Simulation summary

When a (001)-oriented surface of MnFeAl in P4/nmm is calculated with r2SCAN meta-GGA (remark: on the Fe side of (001), next to Fe), the r2SCAN N2(g) dissociative chemisorption barrier is 0.75 eV.

When interstitial Ne in V3C2 in Cmcm is calculated with r2SCAN meta-GGA, the change in total magnetization of the cell upon insertion of one Ne atom is 0.00 μ_B.

We ran r2SCAN meta-GGA on a (130)-oriented surface of Ti4GaN2 in Cmcm and found that its specific surface energy is 1.82 J m-2.

When Cr3Ni12Zn in P4/mmm is calculated with r2SCAN meta-GGA, the ΔE for the lowest-energy site swap of two unlike atoms is 0.04 eV.

We ran HSE06 hybrid DFT on Cu2HgGeTe2S2 in Fmm2 and found that its computed bandgap is 0.44 eV.

When the (001) surface of MgZr4N5 in I4/m is calculated with r2SCAN meta-GGA, the ΔE_F* (r2SCAN) is -2.389 eV.

We ran r2SCAN+rVV10 on Rh9Te16 in P2/m and found that its cell volume per atom is 23.5 Å3/atom.

We ran PBE0 on Ba3La8SbF32 in P1 and found that its computed bandgap is 3.21 eV.

When InSbSe in Pbam (temperature: 300, doping: 20) is calculated with scattering in proportion to the density of states in r2SCAN with spin-orbit coupling, the S (n-type, 10²⁰ cm⁻³, 300 K, τ ∝ 1/DOS) is 1 μV K⁻¹ and the Seebeck coefficient α at 300 K for 10²⁰ cm⁻³ hole doping with relaxation time τ ∝ 1/DOS is 67 μV K⁻¹.

We ran HSE06 hybrid DFT on SrPrInO4 in P212121 and found that its D_calc is 6.26 g cm⁻³ and its energy relative to the most stable decomposition products is 32 meV/atom.

When Ho2WO6 in P2/c is calculated with HSE06 hybrid DFT (remark: 4f levels left out), the computed smallest direct band-gap energy Eg,dir is 4.84 eV.

When Hf20VAg3Sn12 in P-31m is calculated with r2SCAN meta-GGA, the total magnetic moment per atom is 0.00 μB/atom.